When an isolated system of one neutral manganese atom and one neutral gallium atom (lowest electronic state found, head-on collision, by centre-of-mass energy) is calculated with scalar-relativistic Hartree-Fock (remark: not checked against measurements), the internuclear separation at closest approach for E = 3000 eV is 0.378 angstrom. We ran scalar-relativistic ωB97M-V on an isolated pair of neutral Al and Zr atoms (lowest electronic state found, head-on collision, by centre-of-mass energy) (remark: not checked against measurements) and found that its internuclear separation at closest approach for E = 1000 eV is 0.509 angstrom and its internuclear separation at closest approach for E = 3000 eV is 0.3343 angstrom. We ran scalar-relativistic LDA on an isolated pair of neutral Br and Sr atoms (lowest electronic state found, head-on collision, by centre-of-mass energy) (remark: not checked against measurements) and found that its internuclear separation at closest approach for E = 1 eV is 1.965 angstrom, its internuclear separation at closest approach for E = 3 eV is 1.888 angstrom, its internuclear separation at closest approach for E = 10 eV is 1.714 angstrom, its internuclear separation at closest approach for E = 30 eV is 1.468 angstrom, its internuclear separation at closest approach for E = 100 eV is 1.147 angstrom and its internuclear separation at closest approach for E = 300 eV is 0.871 angstrom. We ran scalar-relativistic PBE0 on an isolated system of one neutral lutetium atom and one neutral platinum atom (lowest electronic state found, head-on collision, by centre-of-mass energy) (remark: not checked against measurements; lacks spin-orbit coupling, which matters here) and found that its internuclear separation at closest approach for E = 1 eV is 1.779 angstrom, its internuclear separation at closest approach for E = 3 eV is 1.727 angstrom, its internuclear separation at closest approach for E = 10 eV is 1.608 angstrom, its internuclear separation at closest approach for E = 30 eV is 1.435 angstrom and its internuclear separation at closest approach for E = 100 eV is 1.203 angstrom. When an isolated system of one neutral iodine atom and one neutral tungsten atom (lowest electronic state found, head-on collision, by centre-of-mass energy) is calculated with scalar-relativistic Hartree-Fock (remark: not checked against measurements; lacks spin-orbit coupling, which matters here), the internuclear separation at closest approach for E = 1 eV is 2.160 angstrom, the internuclear separation at closest approach for E = 3 eV is 2.054 angstrom, the internuclear separation at closest approach for E = 10 eV is 1.851 angstrom, the internuclear separation at closest approach for E = 30 eV is 1.600 angstrom and the internuclear separation at closest approach for E = 100 eV is 1.292 angstrom. When an isolated system of one neutral oxygen atom and one neutral arsenic atom (lowest electronic state found, head-on collision, by centre-of-mass energy) is calculated with scalar-relativistic Hartree-Fock (remark: not checked against measurements), the internuclear separation at closest approach for E = 1000 eV is 0.4044 angstrom and the internuclear separation at closest approach for E = 3000 eV is 0.2595 angstrom. We ran scalar-relativistic MP2 on an isolated system of one neutral arsenic atom and one neutral bromine atom (lowest electronic state found, head-on collision, by centre-of-mass energy) (remark: not checked against measurements) and found that its internuclear separation at closest approach for E = 1000 eV is 0.608 angstrom. We ran scalar-relativistic MP2 on an isolated pair of neutral Mg and Sn atoms (lowest electronic state found, head-on collision, by centre-of-mass energy) (remark: not checked against measurements) and found that its internuclear separation at closest approach for E = 3000 eV is 0.3524 angstrom. We ran scalar-relativistic PBE0 on a pair of neutral K atoms in vacuum (lowest electronic state found, head-on collision, by centre-of-mass energy) (remark: not checked against measurements) and found that its internuclear separation at closest approach for E = 1000 eV is 0.4686 angstrom and its internuclear separation at closest approach for E = 3000 eV is 0.3036 angstrom. When an isolated system of one neutral neon atom and one neutral vanadium atom (lowest electronic state found, head-on collision, by centre-of-mass energy) is calculated with scalar-relativistic LDA (remark: not checked against measurements), the internuclear separation at closest approach for E = 1 eV is 1.742 angstrom, the internuclear separation at closest approach for E = 3 eV is 1.555 angstrom, the internuclear separation at closest approach for E = 10 eV is 1.321 angstrom, the internuclear separation at closest approach for E = 30 eV is 1.088 angstrom, the internuclear separation at closest approach for E = 100 eV is 0.804 angstrom and the internuclear separation at closest approach for E = 300 eV is 0.585 angstrom. When an isolated system of one neutral chromium atom and one neutral rubidium atom (lowest electronic state found, head-on collision, by centre-of-mass energy) is calculated with scalar-relativistic r2SCAN (remark: not checked against measurements), the internuclear separation at closest approach for E = 1 eV is 2.266 angstrom, the internuclear separation at closest approach for E = 3 eV is 1.968 angstrom, the internuclear separation at closest approach for E = 10 eV is 1.635 angstrom, the internuclear separation at closest approach for E = 30 eV is 1.346 angstrom, the internuclear separation at closest approach for E = 100 eV is 1.048 angstrom and the internuclear separation at closest approach for E = 300 eV is 0.808 angstrom. We ran scalar-relativistic r2SCAN on an isolated pair of neutral Zr and Sn atoms (lowest electronic state found, head-on collision, by centre-of-mass energy) (remark: not checked against measurements; r2SCAN's free Zr atom has a configuration that isn't the lowest in CCSD(T)) and found that its internuclear separation at closest approach for E = 1 eV is 2.085 angstrom, its internuclear separation at closest approach for E = 3 eV is 1.976 angstrom, its internuclear separation at closest approach for E = 10 eV is 1.769 angstrom, its internuclear separation at closest approach for E = 30 eV is 1.516 angstrom and its internuclear separation at closest approach for E = 100 eV is 1.212 angstrom. We ran scalar-relativistic Hartree-Fock on an isolated pair of neutral Y and Pd atoms (lowest electronic state found, head-on collision, by centre-of-mass energy) (remark: not checked against measurements) and found that its internuclear separation at closest approach for E = 1000 eV is 0.677 angstrom and its internuclear separation at closest approach for E = 3000 eV is 0.4783 angstrom. When an isolated pair of neutral Ge and Pd atoms (lowest electronic state found, head-on collision, by centre-of-mass energy) is calculated with scalar-relativistic r2SCAN (remark: not checked against measurements), the internuclear separation at closest approach for E = 1 eV is 1.722 angstrom, the internuclear separation at closest approach for E = 3 eV is 1.659 angstrom, the internuclear separation at closest approach for E = 10 eV is 1.522 angstrom, the internuclear separation at closest approach for E = 30 eV is 1.338 angstrom, the internuclear separation at closest approach for E = 100 eV is 1.101 angstrom and the internuclear separation at closest approach for E = 300 eV is 0.868 angstrom. When an isolated pair of neutral Be and Fe atoms (lowest electronic state found, head-on collision, by centre-of-mass energy) is calculated with scalar-relativistic PBE0 (remark: not checked against measurements), the internuclear separation at closest approach for E = 1000 eV is 0.2884 angstrom and the internuclear separation at closest approach for E = 3000 eV is 0.1729 angstrom. We ran scalar-relativistic CCSD(T) on an isolated system of one neutral beryllium atom and one neutral magnesium atom (lowest electronic state found, head-on collision, by centre-of-mass energy) (remark: not checked against measurements) and found that its internuclear separation at closest approach for E = 1 eV is 2.143 angstrom, its internuclear separation at closest approach for E = 3 eV is 1.799 angstrom, its internuclear separation at closest approach for E = 100 eV is 0.604 angstrom, its internuclear separation at closest approach for E = 300 eV is 0.4054 angstrom, its internuclear separation at closest approach for E = 1000 eV is 0.2193 angstrom and its internuclear separation at closest approach for E = 3000 eV is 0.117 angstrom. When an isolated system of one neutral hydrogen atom and one neutral aluminum atom (lowest electronic state found, head-on collision, by centre-of-mass energy) is calculated with scalar-relativistic ωB97M-V (remark: not checked against measurements), the internuclear separation at closest approach for E = 1 eV is 1.071 angstrom, the internuclear separation at closest approach for E = 3 eV is 0.995 angstrom, the internuclear separation at closest approach for E = 10 eV is 0.835 angstrom, the internuclear separation at closest approach for E = 30 eV is 0.620 angstrom, the internuclear separation at closest approach for E = 100 eV is 0.3641 angstrom and the internuclear separation at closest approach for E = 300 eV is 0.2121 angstrom. When an isolated system of one neutral titanium atom and one neutral silver atom (lowest electronic state found, head-on collision, by centre-of-mass energy) is calculated with scalar-relativistic ωB97M-V (remark: not checked against measurements), the internuclear separation at closest approach for E = 1 eV is 2.012 angstrom, the internuclear separation at closest approach for E = 3 eV is 1.852 angstrom, the internuclear separation at closest approach for E = 10 eV is 1.590 angstrom, the internuclear separation at closest approach for E = 30 eV is 1.330 angstrom, the internuclear separation at closest approach for E = 100 eV is 1.052 angstrom and the internuclear separation at closest approach for E = 300 eV is 0.816 angstrom. When an isolated pair of neutral Mo and Hg atoms (lowest electronic state found, head-on collision, by centre-of-mass energy) is calculated with scalar-relativistic r2SCAN (remark: not checked against measurements), the internuclear separation at closest approach for E = 1000 eV is 0.738 angstrom and the internuclear separation at closest approach for E = 3000 eV is 0.539 angstrom. When an isolated pair of neutral Sb and Ba atoms (lowest electronic state found, head-on collision, by centre-of-mass energy) is calculated with scalar-relativistic r2SCAN (remark: not checked against measurements), the internuclear separation at closest approach for E = 1 eV is 2.281 angstrom, the internuclear separation at closest approach for E = 3 eV is 2.161 angstrom, the internuclear separation at closest approach for E = 10 eV is 1.932 angstrom, the internuclear separation at closest approach for E = 30 eV is 1.652 angstrom, the internuclear separation at closest approach for E = 100 eV is 1.313 angstrom and the internuclear separation at closest approach for E = 300 eV is 1.020 angstrom. When an isolated system of one neutral cesium atom and one neutral rhenium atom (lowest electronic state found, head-on collision, by centre-of-mass energy) is calculated with scalar-relativistic Hartree-Fock (remark: not checked against measurements; lacks spin-orbit coupling, which matters here), the internuclear separation at closest approach for E = 3 eV is 2.509 angstrom, the internuclear separation at closest approach for E = 10 eV is 1.954 angstrom, the internuclear separation at closest approach for E = 30 eV is 1.622 angstrom and the internuclear separation at closest approach for E = 100 eV is 1.300 angstrom. We ran scalar-relativistic PBE0 on an isolated system of one neutral bromine atom and one neutral tungsten atom (lowest electronic state found, head-on collision, by centre-of-mass energy) (remark: not checked against measurements) and found that its internuclear separation at closest approach for E = 300 eV is 0.919 angstrom, its internuclear separation at closest approach for E = 1000 eV is 0.679 angstrom and its internuclear separation at closest approach for E = 3000 eV is 0.503 angstrom. We ran scalar-relativistic LDA on an isolated system of one neutral antimony atom and one neutral lead atom (lowest electronic state found, head-on collision, by centre-of-mass energy) (remark: not checked against measurements; lacks spin-orbit coupling, which matters here) and found that its internuclear separation at closest approach for E = 1 eV is 2.020 angstrom, its internuclear separation at closest approach for E = 3 eV is 1.940 angstrom, its internuclear separation at closest approach for E = 10 eV is 1.777 angstrom, its internuclear separation at closest approach for E = 30 eV is 1.559 angstrom and its internuclear separation at closest approach for E = 100 eV is 1.286 angstrom. We ran scalar-relativistic Hartree-Fock on an isolated system of one neutral helium atom and one neutral zirconium atom (lowest electronic state found, head-on collision, by centre-of-mass energy) (remark: not checked against measurements) and found that its internuclear separation at closest approach for E = 1000 eV is 0.2561 angstrom and its internuclear separation at closest approach for E = 3000 eV is 0.1446 angstrom.